When InGaZnO4 (R3m) with W on 4% of the Ga sites (4.9×10²⁰ cm⁻³) (crystal with Ga and Zn in separate layers, periodic array of neutral dopants, at the undoped r2SCAN lattice, site symmetry 3m, no spin-orbit coupling) is calculated with TASK on r2SCAN geometries (remark: the same calculation in HSE06 missed its lab check; another form is close in energy, and other methods may prefer it), the E_F relative to the VB edge is 3.382 eV, the blue shift of the absorption edge is 0.718 eV, the electron effective mass from the plasma frequency is 0.373 m_e and the ω_p (unscreened) is 1.35 eV.

We ran r2SCAN+rVV10 on the etch step (*Ge)2(*GeH)Ge• + HF(g) → (*Ge)2(*GeH)GeF + H(g) (the dangling bond taking F from HF) on germanium (100) surface in the 2×1 reconstruction with one hydrogen atom at each end of every dimer (1.28 nm² cell) (remark: its k-points omit Γ, so the gap may be too wide) and found that its calculated energy gap E_g of the thin slab with its surface states prior to the reaction is 0.75 eV and its calculated band gap E_g of the thin slab after reaction (surface states included, any gas-phase product removed) is 1.39 eV.

We ran ωB97M-V//ωB97X-D3(BJ) on the gas-phase abstraction Ru(EtCp)(dmpd) + F → Ru(cyclo[C(CHCH3)CHCHCHCH])(dmpd) + HF (dmpd: 2,4-dimethylpentadienyl) and found that its Eckart κ(T) for the highest transition state at T = 100 °C is 1, its Eckart κ(T) for the highest transition state at T = 200 °C is 1, its Eckart κ(T) for the highest transition state at T = 300 °C is 1 and its Eckart κ(T) for the highest transition state at T = 400 °C is 1.

We ran rev-vdW-DF2 on Al(C2H5)3Cl on aluminum-terminated D0₂₃-structured ZrAl3(110) and found that its shortest C-Al distance (adsorbate C, surface Al) is 2.45 Å, its shortest Cl-Al distance (adsorbate Cl, surface Al) is 2.35 Å, its maximum Al–C bond distance in the adsorbate is 2.04 Å, its longest C–C bond in the adsorbed species is 1.54 Å and its intra-adsorbate Al–Cl bond length is 2.38 Å.

We ran r2SCAN+rVV10 on rutile TiO2 with 1 Lu for Ti and 1 Ta for Ti in 16 formula units (lowest arrangement found, stress-free, space group Cm, the ideal rutile cell's axes a ≤ b) (remark: this method missed its lab check; the rutile cell can't hold a distortion that may lower it; functionals disagree on how polar it is; the cell is polar, so this may be a frozen ferroelectric's response; undoped rutile TiO2 comes out much too soft) and found that its soft-mode frequency along the a axis is 32 cm-1, its polar soft-mode frequency ω_SM along b is 32 cm-1, its soft-mode frequency along the c axis is 60 cm-1, its soft-mode dielectric strength normalised to the sum over all polar phonons (E ∥ a) is 0.40, its Δε_soft/ε_ion along b is 0.40 and its soft-mode fraction of the ionic dielectric constant along c is 0.47.

We ran HSE06 (partly with r2SCAN force constants) + T-matrix and Boltzmann transport on O_Ge in zinc-blende Ge0.5Si0.5 in F-43m (ordered model, charge -1, 1 unpaired electron, O relaxed off the site, like an interstitial beside a vacancy, no free-carrier scattering, 1e20 defects/cm³) (remark: the same calculation in r2SCAN missed its lab check on dopants that give free carriers; leaves out scattering by the defect's spin or reorientation; from a small supercell, whose images affect the defect strongly; the real, disordered material conducts heat much less well) and found that its κ_lat at 300 K with the defects modeled as pure mass disorder is 89.6 W m-1 K-1 and its κ_L (300 K, defect IFC perturbation only) is 32.4 W m-1 K-1.

We ran r2SCAN+rVV10 on a surface Ti atom (bonded to 8 Si, and to Cl of the adsorbate; 0.1 Å above the adsorbate-free surface's top heavy atom; one of 2 alike) beside reacted MoCl5 (split into Cl3Mo (on Si and Ti) and 2 × Cl (on Ti)) on bare (001) surface of C54-TiSi2 (coverage 0.64 per nm²) (remark: the thin slab distorts; the surface is metastable, as it has a lower form; may be in another magnetic state; other products may be lower) and found that its min. Ti-Si bond distance is 2.59 Å, its longest Ti–Si bond is 2.83 Å and its Ti–Cl bond length to the adsorbate is 2.25 Å.

We ran LAK on r2SCAN geometries on a Ga atom (bonded to 4 O; 3.20 Å from the defect) at an O vacancy with one H 2.9 Å away (charge -1; as H on metal; the missing O was bonded to 2 In, 1 Ga and 1 Zn; the metals nearest to the vacant site are Ga at 1.4 Å, In at 2.0 Å, In at 2.2 Å, Zn at 2.4 Å and Ga at 3.2 Å) in In-Ga-Zn oxide (amorphous, 3:1:1 metal atomic ratio) (remark: such values missed their lab check; a learned potential made the glass; the structure isn't a minimum in HSE06; it may ionize in a larger cell; metals trap two of the electrons, and in HSE06 such forms are almost never as stable as charge +1) and found that its ⁷¹Ga C_Q is -13.2 MHz.

When a Si atom (bonded to 1 B at 2.05 Å and 3 Si at 2.38 to 2.39 Å; bonded to the added B; 1.7 Å into the Si from the Si/SiO2 interface at the channel's upper face) at a Si dangling bond (backed by two Si and one O) with B in place of the Si (charge 0; 1.0 Å into the Si from the Si/SiO2 interface at the channel's upper face) in a stack of HfO2/SiO2/(001) Si heterostructure is calculated with PBEsol ΔSCF on HSE06 geometries (remark: atoms' shifts narrowly missed their lab check; one small model of the interface; the frozen core made Si's shifts 12% too large in test molecules), the Si 2p CLS vs. the average BE inside defect-free Si is -0.14 eV, the initial-state part of ΔE_B(Si 2p) w.r.t. the mean E_B of interior sites in the Si with the defect absent is -0.27 eV and the total minus initial-state Si 2p binding energy shift, both relative to the interior average of the defect-free Si is 0.13 eV.

We ran PBE0-D3(BJ)//ωB97X-D3(BJ) on gaseous TaCl2(OH) (name: dichloro(hydroxo)tantalum) (remark: not checked against measurements) and found that its vertical photodetachment energy of the anion in its rearranged form is 1.35 eV.

When atomic Cl adsorbate on Si-terminated PtSi(011), indexed with b < a < c, with a preadsorbed F density of 5.1 per nm² (1.58 nm² cell) is calculated with rev-vdW-DF2 (remark: this method missed its lab check on clean surfaces; the surface itself rearranges; the layer rearranges into a higher form than its reference, and a lower one may exist), the binding energy to the surface (negative if bound) is -2.84 eV and the weakening of adsorption relative to the clean surface (positive if weaker) is 0.98 eV.

When a surface O atom (bonded to 2 Hf, and to O of the adsorbate; level with the adsorbate-free surface's top heavy atom) beside adsorbed atomic O on fluorinated monoclinic HfO2(001), with 7.6 bridging F per nm² (coverage 0.95 per nm²) is calculated with r2SCAN on r2SCAN+rVV10 geometries (remark: one of several forms of this termination; the surface is metastable, as it has a lower form; less sure, as electrons probably drifted into a level that the hole pulls down), the final-state Bader charge of O, including the core-hole charge is -0.35 e.

When an individual Sn adatom at the Rh(111) B-step with triangular microfacets is calculated with transition-state theory on r2SCAN+rVV10 with PBEsol's prefactor (remark: this method missed its lab check on barriers; the slab's magnetism may be an artefact; only a scale, as the barrier is under 3 kT), the single-path rate of terrace migration by hopping at 400 °C is 1.2e+11 s⁻¹.

We ran ωB97M-V/C-PCM//B3LYP-D4 on the wet-etch step in which H3PO4 in water breaks the Mo-O bond of the MoO3 cluster model MoO2(OH)-OMoO2OH (no further explicit waters, etchant at 1 mol/L, a path on which the metal first binds the new group) (remark: this method missed its lab check; includes the metal's uptake of water; the metal may hold too few waters; forms with a further bridge, which can be much lower, were left out) and found that its ΔG of the product complex vs. separated reactants (25 °C) is 23.9 kJ mol⁻¹.

We ran HSE06-D3(BJ)//r2SCAN+rVV10 on the reaction Ga* + 3 F* + 3 SiI4(g) → GaI3(g) + 3 SiFI3(g) at the added Ga atom (originally bonded to 6 F) on GaF3 (01-12) with one GaF3 unit added (2.01 nm² cell) (remark: r2SCAN+rVV10 missed its lab check on which materials etch) and found that its overall reaction energy, normalised to the number of atoms removed is -0.69 eV.

We ran harmonic transition-state theory on RPBE//rev-vdW-DF2 on the dissociation Si3H8* → SiH3SiHSiH3* + H* on the mixed Ru/Si-terminated RuSi(110) surface (CsCl structure) precovered with 6.2 CO per nm² (0.97 nm² cell) (remark: an adsorbed state may be short-lived; the barrier may be too high, as the path starts above the reactants' lowest state) and found that its log₁₀(k_−1/s⁻¹), reverse step, per site with θ = 1 for each reacting adsorbate, T = 300 °C is 5.1.

When the reaction Si-CH3 + H2S → Si-SH + CH4 of one molecule with one Si-CH3 bond in organosilicate glass (SiCOH) with CH3/Si = 1 (Si22C22O33H66 model) (mean over 3 typical bonds) is calculated with r2SCAN on r2SCAN+rVV10 geometries (remark: barely checked against measurements; the glass is a bond-switching model; probably about 0.2 eV too low, to judge by coupled cluster on molecules), the TS energy (relative to the isolated molecule and bare glass) is 2.59 eV and the reaction barrier measured from the molecule's most stable state beside the bond is 2.56 eV.

We ran harmonic transition-state theory on rev-vdW-DF2 on the elementary step Ni(PF3)3* + * → Ni(PF3)2* + PF3* on Al-terminated Ni2Al3(10-11) (remark: this method missed its lab check on barriers; no saddle was found on the path) and found that its log10 k_fwd (s⁻¹) at 200 °C is 12.8, its log10 k_fwd (s⁻¹) at 300 °C is 12.9 and its log10 k_fwd (s⁻¹) at 400 °C is 13.0.

We ran harmonic transition-state theory on optB88-vdW//rev-vdW-DF2 on the surface reaction N2H4(ads) → 2 NH2(ads) on Ru(0001) with CH3 preadsorbed at a coverage of 5.9 nm⁻² (1.02 nm² cell) (remark: the same calculation in rev-vdW-DF2 missed its lab check on clean surfaces' barriers) and found that its log10 k_fwd (s⁻¹) at 200 °C is 11.3, its log10 k_fwd (s⁻¹) at 300 °C is 11.6, its log10 k_fwd (s⁻¹) at 400 °C is 11.8 and its log₁₀(k_−1/s⁻¹), reverse step, per site with θ = 1 for each reacting adsorbate, T = 300 °C is -5.0.

We ran r2SCAN ΔSCF on HSE06 geometries on an N atom (bonded to 4 Ga at 1.91 to 1.97 Å; 2.6 Å from the defect's centre; 1.6 Å into the GaN from the interface at the Ga face (0001) of GaN) at an N vacancy with added F (charge 0; 2.2 Å into the GaN from the interface at the Ga face (0001) of GaN) in a stack of coherently strained Al0.25Ga0.75N on GaN(0001) (remark: atoms' shifts narrowly missed their lab check; one small model of the interface; the alloy is an ordered stand-in) and found that its defect-induced shift in the N 1s binding energy of the same atom is 0.00 eV.

We ran LAK on r2SCAN geometries on ZnTe (F-43m) with N on 3.12% of the Te sites (5.6×10²⁰ cm⁻³) (periodic array of neutral dopants, at the undoped r2SCAN+rVV10 lattice, no spin-orbit coupling) (remark: not checked against measurements) and found that its energy shift of the top of the valence band on doping, with the cores of the host atoms lined up is -0.005 eV, its unfolded spectral weight of the valence band maximum is 94 %, its N character of the VBM is 1.4 %, its conduction-band shift ΔE_c relative to the undoped crystal, aligned at the host cores is -0.516 eV, its spectral weight P_Km(k) of the conduction band edge state is 51 % and its projection of the CBM state onto N is 5.1 %.

We ran DFT-PBEsol on perovskite BaTiO3 with 1 Mg for Ti and 2 Nb for Ti in 8 formula units (lowest arrangement found, stress-free, space group Cm, pseudocubic axes a ≤ b ≤ c) (remark: not checked against measurements; the cell is polar, so this may be a frozen ferroelectric's response; includes local shifts around the defects) and found that its P_ionic from formal oxidation states is 16.8 μC/cm2.

We ran DD-PBE0 on HSE06 geometries on a Cl dopant on a C site paired with a vanadium dopant on a Si site in 4H-carborundum in P63mc (4H polytype, charge +2, spin 1, on the quasi-cubic site of C and the quasi-cubic site of Si, about C3v symmetry, nucleus: Si with 4 C at 1.84 to 1.91 Å, 3.17 Å from the atom with the most spin, mean of 6 alike) (remark: the isotropic part lacks core polarization) and found that its isotropic hyperfine constant a(²⁹Si) is -5.33 MHz and its ²⁹Si anisotropic hyperfine parameter b (with A∥ = a + 2b) is -0.49 MHz.

When Hf_La in cubic lanthanum sesquioxide in Ia-3 (on the 8a site with 6 O neighbours at a mean 2.45 Å) is calculated with DFT-r2SCAN, the nearest-neighbor Hf-O distance (charge state +1) is 2.14 Å and the off-center displacement of Hf (charge state +1) is 0.00 Å.